## Y2Sc6SbAs7 (Imm2, No. 44)
r2SCAN meta-GGA results
volumetric mass density: 5.097 g/cm^3
mean nearest-neighbour distance: 2.759 Å
a-axis lattice constant: 7.970 Å
b: 11.23 Å
unit cell dimension c: 7.962 Å
average distance from Sb to its 6 nearest neighbors: 2.883 Å

## CsRbSc2S4 (Pm, No. 6)
HSE06 hybrid DFT results
volumetric mass density: 3.596 g/cm^3
mean nearest-neighbour distance: 2.788 Å
average distance from Cs to its 13 nearest neighbors: 3.643 Å
average distance from Rb to its 13 nearest neighbors: 3.633 Å

## La2PdPtGe2N2 (P-4m2)
DFT (PBEsol) results
volumetric mass density: 9.096 g/cm^3
mean nearest-neighbour distance: 2.142 Å
average distance from Pd to its 8 nearest neighbors: 2.631 Å
average distance from Pt to its 8 nearest neighbors: 2.631 Å

## Cu2Al2Se2TeS (P1, No. 1)
r2SCAN meta-GGA results
volumetric mass density: 4.691 g/cm^3
mean nearest-neighbour distance: 2.357 Å
a-axis lattice constant: 5.628 Å
b: 5.638 Å
unit cell dimension c: 6.801 Å
average distance from Te to its 4 nearest neighbors: 2.573 Å

## Sn (Cmcm, No. 63)
DFT (PBEsol) results
volumetric mass density: 5.235 g/cm^3
mean nearest-neighbour distance: 2.818 Å
a-axis lattice constant: 4.622 Å
b: 12.84 Å
unit cell dimension c: 15.23 Å
average distance from Sn to its 4 nearest neighbors: 2.836 Å
experimental value: Sn (white, I41/amd): density 7.304 g/cm³ (293.15 K)

## Ta3NbW8 (Cm, No. 8)
r2SCAN meta-GGA results
volumetric mass density: 17.67 g/cm^3
mean nearest-neighbour distance: 2.733 Å
a-axis lattice constant: 6.409 Å
b: 9.057 Å
unit cell dimension c: 7.006 Å
β angle of the conventional unit cell: 103.2 °

## HgAlGaSe2 (C2/m, No. 12)
DFT (PBEsol) results
volumetric mass density: 5.703 g/cm^3
mean nearest-neighbour distance: 2.693 Å
a-axis lattice constant: 22.15 Å
b: 3.726 Å
unit cell dimension c: 6.455 Å
β angle of the conventional unit cell: 95.55 °

## In6GaAs2PSb4 (Cm)
r2SCAN meta-GGA results
volumetric mass density: 5.494 g/cm^3
mean nearest-neighbour distance: 2.650 Å
a-axis lattice constant: 19.32 Å
b: 4.440 Å
unit cell dimension c: 10.83 Å
β angle of the conventional unit cell: 111.8 °

## Cs2K2ZnBiSb (R3m, No. 160)
DFT (PBEsol) results
volumetric mass density: 3.759 g/cm^3
mean nearest-neighbour distance: 3.157 Å
a-axis lattice constant: 6.286 Å
unit cell dimension c: 28.66 Å
mean nearest-neighbour distance of Sb: 2.482 Å
mean nearest-neighbour distance of Bi: 2.553 Å

## Li2PdZnO4 (P2/m, No. 10)
DFT (PBEsol) results
volumetric mass density: 5.570 g/cm^3
mean nearest-neighbour distance: 2.052 Å
a-axis lattice constant: 5.081 Å
b: 2.985 Å
unit cell dimension c: 5.224 Å
β angle of the conventional unit cell: 110.0 °

## Hf3TiN4Se2 (Cm)
r2SCAN meta-GGA results
volumetric mass density: 9.113 g/cm^3
mean nearest-neighbour distance: 2.212 Å
a-axis lattice constant: 14.53 Å
b: 3.575 Å
unit cell dimension c: 6.165 Å
β angle of the conventional unit cell: 114.8 °

## Sn3Ge3Cl16 (P1, No. 1)
r²SCAN+rVV10 results
volumetric mass density: 3.313 g/cm^3
mean nearest-neighbour distance: 2.356 Å
a-axis lattice constant: 6.329 Å
b: 6.951 Å
unit cell dimension c: 13.18 Å
average distance from Sn to its 3 nearest neighbors: 2.635 Å